Simulation summary

crystal & symmetry & theory & conduction-band effective mass [m_e] \\
\hline
C$_{14}$H$_8$O$_2$ & P2$_1$/c & HSE06+D3 & 3.05 \\